{"formula": "SnC7", "sg": "No. 215", "xc": "HSE06 hybrid DFT", "hole mass (harmonic mean over directions) [m_e]": 0.334}
{"formula": "B2NP", "sg": "No. 115", "xc": "BEEF-vdW", "hole mass (harmonic mean over directions) [m_e]": 0.332, "shear modulus (Hill average) [GPa]": 208.2, "Young's modulus (Hill average) [GPa]": 476.5, "elastic constant C11 [GPa]": 504.1, "elastic constant C12 [GPa]": 47.39}